α-Al2O3 (R-3c), Ni on Al's site, charge -2, spin 1/2, about C1 symmetry, nucleus: O with 3 Al at 1.78 to 1.86 Å and 1 Ni at 1.98 Å, 1.98 Å from the atom with the most spin / PBEsol on HSE06 geometries / isotropic ¹⁷O hyperfine coupling a: -10.2 MHz / axial ¹⁷O hyperfine coupling b (A∥ = a + 2b): -3.46 MHz / quadrupole coupling eQVzz/h of ¹⁷O: 1.84 MHz / net spin on the atom (in its Voronoi cell): 0.013 electrons
OH-terminated m-HfO2(-111) (terminal OH: 2.3 nm⁻², bridging OH: 2.3 nm⁻²), C atom (bonded to H and 2 C; one of 5 alike) of intact adsorbed aniline, adsorbed at a surface density of 0.76 × 10¹⁴ per cm² / r²SCAN ΔSCF on r²SCAN+rVV10 geometries (remark: not checked against measurements) / core-level C 1s binding-energy shift (relative to C bonded to H and 2 C in gaseous aniline, a mean over 5 such atoms): -0.05 eV / initial-state part of the C 1s shift (relative to C bonded to H and 2 C in gaseous aniline, a mean over 5 such atoms): 0.99 eV / final-state (screening) part of the C 1s shift (relative to C bonded to H and 2 C in gaseous aniline, a mean over 5 such atoms): -1.04 eV
Ga2O3 in the amorphous phase, Ga atom (bonded to 5 O at 1.84 to 2.10 Å), quenched, defect-free, sample ID 6 / HSE06 on r²SCAN geometries (remark: such values missed their lab check; a learned potential made the glass; the sign means little, as η is near 1) / quadrupole coupling C_Q of ⁷¹Ga: -15.7 MHz
amorphous mixed oxide of indium, gallium and zinc in the atomic proportions 3:2:1, O atom (bonded to 1 In and 2 Ga; 3.16 Å from the defect) at interstitial H (charge +1; as a hydroxyl; nearest metals Ga at 2.4 Å, Zn at 2.5 Å, Ga at 2.8 Å, Zn at 2.9 Å and Ga at 3.1 Å) / LAK on r²SCAN geometries (remark: such values missed their lab check; a learned potential made the glass) / quadrupole coupling C_Q of ¹⁷O: 4.70 MHz
α-cristobalite SiO2(101) with 4.9 single silanols per nm², O atom (in C4H10GaO3; bonded to 2 O) of the adsorbed product of the step O-GaEt2* + O3 → O-GaEt(OOOEt)* (earlier: GaEt3 binds at O-H and loses Et as C2H6), coverage 0.61 per nm² / r²SCAN ΔSCF on r²SCAN+rVV10 geometries (remark: not checked against measurements; the product may have lower forms) / initial-state part of the O 1s shift (relative to O bonded to 2 O in gaseous O3): -5.18 eV
perovskite CaTiO3/CaZrO3 (111) superlattice, 1/1 cation-plane stacking, zero stress, P21/c symmetry / r²SCAN+rVV10 (remark: not checked against measurements) / largest displacement of O from its ideal site: 0.55 Å
amorphous Ga-Zn mixed oxide with a molar Ga-to-Zn ratio of 5:1, Ga atom (bonded to 4 O and 1 H; to 5 O without the defect; 2.13 Å from the defect) at an O vacancy holding two H (charge 0; as two H on metals; the missing O was bonded to 3 Ga; nearest metals Ga at 1.8 Å, Ga at 2.1 Å, Ga at 2.2 Å, Ga at 3.1 Å and Zn at 3.4 Å) / LAK on r²SCAN geometries (remark: such values missed their lab check; a learned potential made the glass) / quadrupole coupling C_Q of ⁷¹Ga: 30.9 MHz
(110)-oriented silicon in which every top surface atom carries one H atom, etch step (*Si)(*SiH)Si(OH)2 + HF(g) → (*Si)SiF(OH)2 + *SiH2 (HF breaking the Si-Si chain bond; once the site has reacted with 1 H2O), 1.25 nm² supercell / r²SCAN+rVV10 (remark: its k-points omit Γ, so the gap may be too wide) / highest occupied level of the slab (before the step, relative to vacuum): -5.18 eV / lowest unoccupied level of the slab (before the step, relative to vacuum): -3.14 eV
formation of Zn(C2H5)* and C2H5* from Zn(C2H5)2* on the (111) facet of Rh already carrying 5.0 C2H5* per nm², 1.01 nm² surface supercell / RPBE//rev-vdW-DF2 (remark: an adsorbed state may be short-lived; only a state on top of the layer, and a chemisorbed one may have been missed; the saddle has no imaginary mode on a rigid slab; getting through the layer probably has a higher barrier; the saddle is mainly another motion than the bond's breaking; the reactant is unbound in this method, so this means little) / activation barrier from the adsorbed reactant: 1.33 eV
amorphous In-Zn oxide (In:Zn = 2:1), O atom (bonded to 3 In and 1 Zn; 2.80 Å from the defect) at interstitial H (charge +1; as a hydroxyl; nearest metals Zn at 2.4 Å, Zn at 2.5 Å, Zn at 2.5 Å, In at 2.8 Å and Zn at 2.9 Å) / r2SCAN (remark: not checked against measurements; a learned potential made the glass; without the cell's charged background, about 0.2 eV higher per unit of positive charge; with the core hole its sign may differ) / initial-state O 1s binding-energy shift (relative to its element's mean in the defect-free film): 0.29 eV / initial-state O 1s binding-energy shift (relative to the same atom without the defect): 0.02 eV
vacant O site with H introduced at the defect near the boundary between Si4O5N2 and (001)-oriented Si, z = 0.6 Å into Si, with z = 0 at interface 2 / r2SCAN (remark: one site in one model; shallow levels aren't counted; a nearby site is lower; a lower state of another sort isn't counted) / stable charge with the Fermi level at the VBM of Si: 1 e / stable charge with the Fermi level at the CBM of Si: 0.00 e
antipolar orthorhombic (Pbca) ZrO2 co-doped with 12.5 cat.% Sc and 6.25 cat.% Mo, zero stress, one Zr26Sc4Mo2O64 special quasirandom structure (SQS) / PBEsol (remark: not checked against measurements) / computed band gap (counting any defect levels): 1.83 eV
slab of Si0.5Ge0.5(100)-(2×1) with one H at each end of every surface dimer, recoil ejection of SiH from the surface, kick 50° from the outward normal at a random open azimuth to the group SiH as a whole, which has 3 Si-Ge bonds to the surface and whose Si lies 1.47 Å below the highest atom, 1.22 nm² cell at 0 K / r2SCAN (remark: not checked against measurements) / frozen-atom removal energy (to take neutral SiH far away with every atom frozen): 6.52 eV
halite-type ZnO with manganese replacing 25% of the host cations, zero stress, one Zn36Mn12O48 special quasirandom structure (SQS) / HSE06 on r²SCAN+rVV10 geometries (remark: this method missed its lab check; a structure has almost no gap, so the k-mesh may be too coarse) / computed band gap (counting any defect levels): 1.02 eV
N2 adsorbed on Ru(0001) precovered with 1.9 (MeCp) per nm², 1.59 nm² cell / RPBE//rev-vdW-DF2 (remark: the same calculation in rev-vdW-DF2 missed its lab check on clean surfaces; the clean surface's cell may differ in width) / change in adsorption energy from the clean surface (positive if weaker): 0.09 eV
amorphous mixed oxide of indium, gallium and zinc in the atomic proportions 2:3:1, Ga atom (bonded to 4 O; 3.96 Å from the defect) at an O vacancy holding one H (charge +1; as H on metal; the missing O was bonded to 1 In, 2 Ga and 1 Zn; nearest metals Ga at 1.8 Å, Zn at 2.2 Å, In at 2.4 Å, Ga at 3.1 Å and Zn at 3.5 Å) / HSE06 on r²SCAN geometries (remark: such values missed their lab check; a learned potential made the glass; includes a lasting rearrangement of the glass; the sign means little, as η is near 1) / quadrupole coupling C_Q of ⁷¹Ga: 20.7 MHz
HfO2:Sr (Pca2₁, 6.25% cation-site substitution, 3.12% of O sites vacant for charge balance), Hf30Sr2O62 SQS (one configuration), (111) film strained biaxially by +2%, collective polarization reversal with role reversal of polar and spacer layers / HSE06 on r²SCAN+rVV10 geometries (remark: not checked against measurements; the polar phase is strongly distorted) / switching barrier: 45.5 meV per formula unit
m-ZrO2, substitutional Ca impurity at the Zr site adjacent to a substitutional Cl impurity at the O site, charge 0, spin 1/2, on the O site with 3 Zr at a mean 2.09 Å, about C1 symmetry, nucleus: O with 2 Zr at 2.13 to 2.22 Å, 1 Ca at 2.31 Å, 1 Cl at 2.43 Å and 1 O at 2.44 Å, with the most spin / r²SCAN on HSE06 geometries (remark: this charge is never the stable one) / quadrupole coupling eQVzz/h of ¹⁷O: -11.7 MHz / net spin on the atom (in its Voronoi cell): 0.689 electrons
O interstitial near the amorphous HfO2/monolayer WSe2 interface, 0.2 Å into the monolayer WSe2 from interface 1, bonded to 1 Hf + 1 Se at charge 0, bonded to 3 Hf at charge -2 / TASK (remark: one site in one model; one charge is only metastable; the defect moves or rebonds away from this site; its depth differs with its charge; the same calculation in HSE06 missed its lab check) / transition level above valence band of monolayer WSe2 (0/-2): -0.25 eV / transition level above valence band of monolayer WSe2 (-1/-2): -1.82 eV
N vacancy with 2 H atoms added near the interface between Al2O3 and GaN(0001), interface 2 (Al2O3 on N-polar GaN(000-1)), 0.9 Å into the GaN / r2SCAN (remark: one site in one model; one charge is only metastable; the passivant doesn't stay bonded at the defect; the defect moves or rebonds away from this site; includes a wider rearrangement of the stack; an unsure charge correction; the same calculation in HSE06 missed its lab check) / transition level above valence band of GaN (+4/+3): -1.48 eV
interstitial H near the pseudomorphic Al0.5Ga0.5N/GaN(0001) interface, 6.3 Å inside the Al0.5Ga0.5N layer from interface 1, the (0001) Ga-polar face of GaN meeting Al0.5Ga0.5N, binds 1 Ga + 1 N when charged +1 and 2 Al + 1 Ga when charged -1 / r2SCAN (remark: one site in one model; the H stays a proton, with its electrons on the stack's own atoms; its depth differs with its charge; the same calculation in HSE06 missed its lab check) / effective correlation energy U (charge 0): -1.61 eV
TiAlN2 (I41/amd), substitutional Fe impurity at the Al site, chemically ordered alloy / optB86b-vdW on r²SCAN geometries (remark: not checked against measurements) / solution energy (against bulk Fe and bulk Al): 2.11 eV
amorphous mixed oxide of indium, gallium and zinc in the atomic proportions 1:3:2, O atom (bonded to 2 Ga and 2 Zn; to 2 Ga and 1 Zn without the defect; 3.07 Å from the defect) at an O vacancy holding one H (charge +1; as H on metal; the missing O was bonded to 2 Ga and 1 Zn; nearest metals Ga at 1.8 Å, Zn at 2.0 Å, Ga at 2.8 Å, Zn at 3.3 Å and Ga at 3.5 Å) / HSE06 on r²SCAN geometries (remark: such values missed their lab check; a learned potential made the glass; includes a lasting rearrangement of the glass) / quadrupole coupling C_Q of ¹⁷O: -3.25 MHz
WC (P-6m2), WC-type structure, under a constant hydrostatic pressure of 8 GPa, in shear on (0001) along [1-100], other stresses relaxed, stress and strain counted from the hydrostatic state / r2SCAN / true shear stress (at 1.4% shear strain): 4.71 GPa / true shear stress (at 3.5% shear strain): 11.7 GPa / true shear stress (at 7% shear strain): 22.7 GPa / true shear stress (at 10.5% shear strain): 32.2 GPa / true shear stress (at 12.2% shear strain): 35.8 GPa / true shear stress (at 14% shear strain): 38.7 GPa